Computed values

Q: What does r²SCAN give for EuPt4In (110) (space group F-43m) (EuPt2In termination above 2 Pt and, on the other side, 2 Pt termination above EuPt2In)?
A: The γ_avg is 1.40 J m⁻² and the mean direction-averaged surface stress (tensile positive) is 2.0 N/m.

Q: What does r²SCAN+rVV10 give for Cd2ZnTe3 (33-1) (space group Cc) (Cd2ZnTe3 termination above Cd2ZnTe3)?
A: The γ_avg is 0.39 J m⁻² and the mean direction-averaged surface stress (tensile positive) is 0.2 N/m.

Task: estimate the r²SCAN+rVV10 result for AgAlTeSe (110) (space group Cc) (Se termination above Al and, on the other side, Ag termination above Te and Ag).
Answer: γ_avg 0.48 J m⁻² and mean direction-averaged surface stress (tensile positive) 0.1 N/m

Task: estimate the r²SCAN result for IrPt3Si4 (001) (space group Pm) (Si termination above Pt, Pt, Si, Si and Pt and, on the other side, Si termination above Ir).
Answer: γ_avg 1.70 J m⁻² and mean direction-averaged surface stress (tensile positive) 2.1 N/m

Task: estimate the r²SCAN result for Ni4PdAlP (001) (space group P4/mmm) (PdAl termination above 2 Ni and, on the other side, 2 Ni termination above P).
Answer: γ_avg 2.00 J m⁻² and mean direction-averaged surface stress (tensile positive) 2.3 N/m

Task: estimate the r²SCAN result for YMgIn (0001) (space group P-62m) (Y3In termination above Mg3In2 and, on the other side, Mg3In2 termination above Y3In).
Answer: γ_avg 1.30 J m⁻² and mean direction-averaged surface stress (tensile positive) 0.4 N/m

Q: What does r²SCAN give for Ti5Ge (110) (space group Cmmm) (Ti termination above Ti, Ti, Ti and Ge and, on the other side, Ti termination above Ge)?
A: The γ_avg is 1.90 J m⁻² and the mean direction-averaged surface stress (tensile positive) is 2.0 N/m.

Task: estimate the r²SCAN result for Rh3Te4 (001) (space group C2/m) (Te termination above Rh and, on the other side, Rh termination above Te).
Answer: γ_avg 0.75 J m⁻² and mean direction-averaged surface stress (tensile positive) 1.2 N/m

Task: estimate the r²SCAN result for Mn2AlC (0001) (space group P6_3/mmc) (Mn termination above C and, on the other side, Al termination above Mn).
Answer: γ_avg 2.03 J m⁻² and mean direction-averaged surface stress (tensile positive) 0.6 N/m

Q: What does r²SCAN give for the (001) surface of Ge5Si11 (space group Cm) (ending in half a plane of Ge over Si and, on the other side, ending in half a plane of Ge over Ge and Ge)?
A: The γ_avg is 1.38 J m⁻², the unoccupied surface-state position below the conduction band edge is 0.58 eV and the mean direction-averaged surface stress (tensile positive) is 1.3 N/m.

Q: What does r²SCAN give for NiRu3Al4 (001) (space group Pmmm) (RuAl termination above Al and, on the other side, Al termination above Ru)?
A: The γ_avg is 2.44 J m⁻² and the mean direction-averaged surface stress (tensile positive) is 3.0 N/m.

Q: What does r²SCAN give for Mn6N (001) (space group C2/m) (N termination above 3 Mn and, on the other side, 3 Mn termination above 3 Mn)?
A: The γ_avg is 1.71 J m⁻² and the mean direction-averaged surface stress (tensile positive) is 1.0 N/m.

Q: What does r²SCAN give for Ba6O5F (001) (space group C2/m) (half a layer of Ba termination above 3 O and, on the other side, half a layer of Ba termination above O2F)?
A: The γ_avg is 0.58 J m⁻² and the mean direction-averaged surface stress (tensile positive) is -0.1 N/m.

Q: What does r²SCAN give for the (100) surface of YbNi4Au (space group F-43m) (ending in Au over 2 Ni and, on the other side, ending in 2 Ni over Yb)?
A: The γ_avg is 1.97 J m⁻² and the mean direction-averaged surface stress (tensile positive) is 0.9 N/m.

Task: estimate the r²SCAN result for the (010) surface of ZnP2 (space group Pna21) (ending in P over P and, on the other side, ending in Zn over P).
Answer: γ_avg 1.00 J m⁻² and mean direction-averaged surface stress (tensile positive) 0.8 N/m

Task: estimate the r²SCAN result for Mn3Co4Al (001) (space group I4/mmm) (MnAl termination above 2 Co and, on the other side, 2 Co termination above 2 Mn).
Answer: γ_avg 2.22 J m⁻² and mean direction-averaged surface stress (tensile positive) 2.3 N/m

Q: What does r²SCAN give for WC-type ZrTe (10-10) (Zr termination above Te and, on the other side, Te termination above Zr)?
A: The γ_avg is 1.29 J m⁻² and the mean direction-averaged surface stress (tensile positive) is 0.6 N/m.

Q: What does r²SCAN give for Ca6Al7O16 (110) (space group I-43d) (O termination above CaAlO, CaO, half a layer of O and Al and, on the other side, half a layer of O termination above O)?
A: The γ_avg is 1.25 J m⁻² and the mean direction-averaged surface stress (tensile positive) is 0.5 N/m.

Q: What does r²SCAN give for the (10-10) surface of BaPd3Cu2 (space group P6/mmm) (ending in Cu over 2 Pd and, on the other side, ending in BaPd over Cu)?
A: The γ_avg is 1.32 J m⁻² and the mean direction-averaged surface stress (tensile positive) is 1.0 N/m.

Task: estimate the r²SCAN result for SrCuF6 (10-11) (space group R-3m) (half a layer of F termination above Sr and, on the other side, half a layer of F termination above F) (remark: The work function lies outside the usual range, so it may be wrong).
Answer: γ_avg 0.66 J m⁻² and mean direction-averaged surface stress (tensile positive) 0.0 N/m

Q: What does r²SCAN give for ordered RuSe0.5S1.5 (100) (space group P2_1) (SeS termination above 2 Ru and, on the other side, 2 S termination above Ru)?
A: The γ_avg is 1.18 J m⁻², the occupied surface-state level above the bulk VBM is 0.26 eV and the mean direction-averaged surface stress (tensile positive) is 0.3 N/m.

Q: What does r²SCAN give for CaIrIn2Ga2 (100) (space group Pmma) (Ga termination above In and, on the other side, In termination above CaIrGa)?
A: The γ_avg is 1.30 J m⁻² and the mean direction-averaged surface stress (tensile positive) is 0.0 N/m.

Q: What does r²SCAN give for MnFeGe (0001) (space group P-3m1) (Ge termination above Fe and, on the other side, Mn termination above Ge)?
A: The γ_avg is 1.20 J m⁻² and the mean direction-averaged surface stress (tensile positive) is 1.2 N/m.

Task: estimate the r²SCAN result for Sc2WMn3 (001) (space group C2/m) (Mn termination above Sc and, on the other side, Sc termination above WMn2).
Answer: γ_avg 1.95 J m⁻² and mean direction-averaged surface stress (tensile positive) 1.2 N/m